Computed values

rammelsbergite (NiAs<sub>2</sub>) [Pnnm], uniaxial strain ε = +3.6% along [010] by DFT (PBE) -> density of states N(E) averaged over approximately E<sub>F</sub> ± 0.2 eV 0.423 states/eV per atom
dhcp Cu by r2SCAN meta-GGA -> density of states N(E) averaged over approximately E<sub>F</sub> ± 0.2 eV 0.284 states/eV per atom, average electron speed at the Fermi level 10.57 10⁵ m/s
MnPt<sub>3</sub> [Pm-3m], lattice parameters set to MnNi<sub>3</sub> values by DFT (PBE) -> density of states N(E) averaged over approximately E<sub>F</sub> ± 0.2 eV 0.792 states/eV per atom, average electron speed at the Fermi level 4.324 10⁵ m/s, electron spin polarization in an energy window around E<sub>F</sub> 44.69 %, largest single-site spin moment (m<sub>max</sub>) 3.063 μB; vs experiment: unstrained MnPt3 (Cu3Au type, Pm-3m): ordered moment = 3.64 μB (for Mn)
VWS2Se2, 2D form by DFT (PBEsol) -> density of states N(E) averaged over approximately E<sub>F</sub> ± 0.2 eV 0.594 states/eV per atom
PdNi<sub>2</sub> [Immm], (010) in-plane biaxial strain of -1% by DFT (PBEsol) -> density of states N(E) averaged over approximately E<sub>F</sub> ± 0.2 eV 1.616 states/eV per atom, electron spin polarization in an energy window around E<sub>F</sub> -79.99 %, largest single-site spin moment (m<sub>max</sub>) 0.704 μB, strain energy 1.529 meV/atom, average in-plane stress (tensile positive) -2.148 GPa
KLaIrO<sub>4</sub> [I4mm], (110) in-plane biaxial strain of +1.5% by RPBE -> density of states N(E) averaged over approximately E<sub>F</sub> ± 0.2 eV 0.535 states/eV per atom
TiS<sub>2</sub> [P-3m1], (0001) in-plane biaxial strain of -1.5% by PW91 -> density of states N(E) averaged over approximately E<sub>F</sub> ± 0.2 eV 0.203 states/eV per atom, average electron speed at the Fermi level 3.715 10⁵ m/s
rock-salt TiN [Fm-3m] by DFT-LDA -> density of states N(E) averaged over approximately E<sub>F</sub> ± 0.2 eV 0.394 states/eV per atom, average electron speed at the Fermi level 7.419 10⁵ m/s, VRH shear modulus G 212.0 GPa, VRH Young's modulus 520.7 GPa, stiffness matrix element C11 688.0 GPa, stiffness matrix element C12 135.1 GPa; vs experiment: shear modulus = 173 GPa (Brillouin scattering), Young's modulus = 450 GPa (298 K), C11 = 625 GPa (cubic), C12 = 165 GPa (cubic)
Ta<sub>3</sub>Nb<sub>2</sub>C<sub>5</sub> [C2/m], (010) in-plane biaxial strain of +2.4%, no out-of-plane cell relaxation by DFT (PBEsol) -> density of states N(E) averaged over approximately E<sub>F</sub> ± 0.2 eV 0.351 states/eV per atom, strain energy 28.26 meV/atom, average in-plane stress (tensile positive) 17.19 GPa
α-WB, (001) in-plane biaxial strain of -1% by DFT (PBEsol) -> density of states N(E) averaged over approximately E<sub>F</sub> ± 0.2 eV 0.297 states/eV per atom
TiNiSi<sub>4</sub> [R-3m] by LAK -> density of states N(E) averaged over approximately E<sub>F</sub> ± 0.2 eV 0.302 states/eV per atom
AlInAs<sub>2</sub> [P4/mmm] by DFT (PBEsol) -> density of states N(E) averaged over approximately E<sub>F</sub> ± 0.2 eV 0.350 states/eV per atom, average electron speed at the Fermi level 9.536 10⁵ m/s
HfMo<sub>2</sub>N<sub>3</sub> [P-3m1] by TPSS -> density of states N(E) averaged over approximately E<sub>F</sub> ± 0.2 eV 0.500 states/eV per atom
NbPCl [P-6m2] by optB88-vdW -> density of states N(E) averaged over approximately E<sub>F</sub> ± 0.2 eV 0.526 states/eV per atom
hexagonal FeSe [P6<sub>3</sub>/mmc] by DFT (PBEsol) -> density of states N(E) averaged over approximately E<sub>F</sub> ± 0.2 eV 1.039 states/eV per atom, electron spin polarization in an energy window around E<sub>F</sub> -45.89 %, largest single-site spin moment (m<sub>max</sub>) 2.428 μB
Al [I-43d] by DFT (PBEsol) -> density of states N(E) averaged over approximately E<sub>F</sub> ± 0.2 eV 0.415 states/eV per atom
AuCuSn<sub>8</sub> [C222], (100) in-plane biaxial strain of -3.6% by r2SCAN meta-GGA -> density of states N(E) averaged over approximately E<sub>F</sub> ± 0.2 eV 0.386 states/eV per atom
MgZrBi<sub>2</sub> [R-3m], uniaxial strain ε = +1% along [0001] by r2SCAN meta-GGA -> density of states N(E) averaged over approximately E<sub>F</sub> ± 0.2 eV 0.355 states/eV per atom, average electron speed at the Fermi level 5.213 10⁵ m/s
Re<sub>2</sub>Pb [I4/mmm] by DFT (PBE) -> density of states N(E) averaged over approximately E<sub>F</sub> ± 0.2 eV 0.690 states/eV per atom, average electron speed at the Fermi level 4.540 10⁵ m/s
FePd [R-3m], at p = 3 GPa by DFT (PBEsol) -> density of states N(E) averaged over approximately E<sub>F</sub> ± 0.2 eV 0.819 states/eV per atom, average electron speed at the Fermi level 3.978 10⁵ m/s, electron spin polarization in an energy window around E<sub>F</sub> -65.42 %, largest single-site spin moment (m<sub>max</sub>) 2.821 μB; vs experiment: FePd (P4/mmm) at ambient pressure: ordered moment = 2.9 μB (for Fe, neutron diffraction)
ThCr2Si2-type SrCo<sub>2</sub>P<sub>2</sub> by DFT-LDA -> density of states N(E) averaged over approximately E<sub>F</sub> ± 0.2 eV 0.829 states/eV per atom, largest single-site spin moment (m<sub>max</sub>) 0.001 μB
Cd3HgSe4 [R-3m] by r2SCAN meta-GGA -> density of states N(E) averaged over approximately E<sub>F</sub> ± 0.2 eV 0.323 states/eV per atom
CaCdZnSb<sub>2</sub> [P3m1], (0001) in-plane biaxial strain of +2%, no out-of-plane cell relaxation by DFT (PBEsol) -> density of states N(E) averaged over approximately E<sub>F</sub> ± 0.2 eV 0.048 states/eV per atom, strain energy 6.547 meV/atom, average in-plane stress (tensile positive) 2.151 GPa
MnP-type PtGe [Pnma] by LDA (VWN)+SOC -> density of states N(E) averaged over approximately E<sub>F</sub> ± 0.2 eV 0.269 states/eV per atom